RuMo2Al [Ama2] | hybrid DFT (HSE06) (remark: doubtful: it includes the strain energy of another functional's geometry) | E_f: -0.23 eV atom⁻¹